Relaxed structures from a DFT study of the aqueous cleavage of the Si-N bond of Si(NH2)3-NH2 (a cluster model of silicon nitride) by acid hydrolysis with H3O⁺; 1 further explicit water

They can include metastable forms and fragments. Learned potentials proposed many of the starting structures.

The reactants' complex (13 H, 4 N, 2 O and 1 Si atoms, charge +1, singlet), relaxed in B3LYP-D4 in a continuum of water:
20
pbc="F F F"
N -0.822 0.874 -1.459
Si -1.076 -0.231 -0.217
N -2.74 -0.407 0.046
N 0.019 -1.536 -0.456
N -0.503 0.378 1.43
O 2.166 1.235 1.285
O 2.683 -0.55 -0.717
H -1.463 1.637 -1.659
H 0.072 0.974 -1.934
H -3.107 -0.805 0.909
H -3.367 -0.588 -0.736
H -0.096 -2.06 -1.326
H 0.132 -2.205 0.308
H -0.542 -0.34 2.166
H 0.493 0.724 1.4
H -1.078 1.161 1.765
H 2.234 2.149 0.97
H 2.457 0.673 0.522
H 1.76 -0.914 -0.69
H 2.779 -0.172 -1.605

The products' complex (13 H, 4 N, 2 O and 1 Si atoms, charge +1, singlet), relaxed in B3LYP-D4 in a continuum of water:
20
pbc="F F F"
N -1.571 -0.287 1.37
Si -0.636 -0.546 -0.041
N -2.252 -0.587 -1.137
N 1.012 -0.563 1.079
N 2.263 2.008 -0.557
O -0.071 0.683 -0.983
O -0.327 -2.095 -0.6
H -1.185 -0.176 2.303
H -2.581 -0.187 1.369
H -2.018 -0.746 -2.121
H -2.905 -1.33 -0.867
H 1.863 -0.715 0.529
H 1.149 0.322 1.579
H 2.328 2.459 0.36
H 3.1 1.427 -0.654
H -2.772 0.296 -1.102
H 0.996 -1.298 1.795
H 0.805 1.147 -0.789
H 2.348 2.755 -1.252
H 0.454 -2.566 -0.28

An intermediate (13 H, 4 N, 2 O and 1 Si atoms, charge +1, singlet), relaxed in B3LYP-D4 in a continuum of water:
20
pbc="F F F"
N 2.113 -0.433 0.223
Si 0.447 -0.158 -0.052
N 0.021 -1.994 0.49
N 0.839 1.69 -0.648
N -0.678 0.468 1.125
O -0.232 -0.549 -1.534
O -3.211 0.674 -0.172
H 2.492 -1.302 0.589
H 2.836 0.272 0.11
H -0.985 -2.183 0.424
H 0.48 -2.683 -0.115
H 1.459 1.717 -1.465
H -0.007 2.208 -0.911
H -2.322 0.591 0.263
H -0.554 1.424 1.455
H 0.3 -2.215 1.452
H 1.301 2.247 0.08
H -0.279 0.127 -2.224
H -0.913 -0.116 1.928
H -3.106 0.216 -1.02

An intermediate (13 H, 4 N, 2 O and 1 Si atoms, charge +1, singlet), relaxed in B3LYP-D4 in a continuum of water:
20
pbc="F F F"
N -1.01 -0.12 1.413
Si 0.323 -0.063 0.339
N 1.753 -0.995 0.429
N 0.037 0.893 -1.109
N 1.142 1.392 1.36
O -0.465 -1.607 -0.678
O -2.285 -0.266 -2.043
H -1.738 -0.825 1.354
H -1.02 0.357 2.31
H 2.56 -0.736 0.989
H 1.841 -1.923 0.029
H 0.709 0.731 -1.861
H -0.018 1.903 -0.964
H 0.522 2.204 1.448
H 1.398 1.118 2.316
H -1.265 -1.345 -1.218
H -0.686 -2.413 -0.183
H 2.001 1.732 0.914
H -2.276 -0.388 -3.005
H -1.523 0.353 -1.841
